Pb8Se3Te5 [P2/m], Bi substituting for Te (site 1 of 3), 1 in 10 | SCAN+rVV10 (remark: doubtful: it includes the strain energy of another functional's geometry) | energy of substitution 1.33 eV
CdHgMg<sub>2</sub>Te<sub>4</sub> [I-4, tetragonal], neutral Te self-interstitial (Te<sub>i</sub>), 32-site supercell, all Δμ = 0 relative to the elemental phases | DFT (PBEsol) | E<sub>form</sub> 1.46 eV
ordered Ga<sub>0.6</sub>Al<sub>0.4</sub>P [Imm2, orthorhombic] | HISS | calculated band gap 2.59 eV
B1 SeY, (001) face, film thickness 8.5 Å | DFT (PBEsol) | electronic DOS in a window of about ±0.2 eV centered on the Fermi energy 0.395 states/eV per atom
AsBaFMg, (100)-oriented film, film thickness ~11 Å, plane indexed on the ordered lattice | DFT (r2SCAN) | calculated band gap 1.68 eV
BaOsF6 [R-3], (11-20) surface, 3.7 Å film | DFT (PBEsol) | magnetic moment per atom 0.25 μ_B/atom
Ca<sub>5</sub>SbSn<sub>2</sub> [Fmmm, orthorhombic], Sn-site Pb (PbSn), site fraction 1/8 | r2SCAN-L (remark: doubtful: it includes the strain energy of another functional's geometry) | energy of substitution 0.37 eV
Co<sub>3</sub>Mn<sub>4</sub>Ni [P4/mmm, tetragonal], (110) face, film thickness 6.0 Å | hybrid DFT (HSE06) | calculated band gap 0.00 eV
ceria (CeO2) [Fm-3m], (111) surface, 12.5 Å film | hybrid DFT (HSE06) | electron affinity χ 3.66 eV; vs experimental value: CeO2 (Fm-3m): electron affinity = 4 eV (from conduction band minimum versus vacuum)
AgCs<sub>2</sub>NbS<sub>4</sub> [P-1, triclinic], Ag-site Cd (CdAg), site fraction 1/4 | hybrid DFT (HSE06) | energy of substitution 0.67 eV
Hf4NbCN4 [Cm], neutral Nb-on-Hf antisite (site 4 of 4), 30-atom cell, from the pure elements | hybrid DFT (HSE06) (remark: doubtful: it includes the strain energy of another functional's geometry) | E<sub>form</sub> 1.01 eV
O<sub>3</sub>SiSr [Pna2<sub>1</sub>, orthorhombic], Si-site Ge (GeSi), site fraction 1/8 | DFT (r2SCAN) | energy of substitution 3.80 eV